First-principles data

* Ti₅NbC₃ (C2/m, No. 12): r²SCAN, for the best-conducting or the mean polarisation (remark: above a zero of ε1 at 1.43 eV that is too damped to count) Epl of the lowest plasmon mode (best-conducting or average polarization) 16.79 eV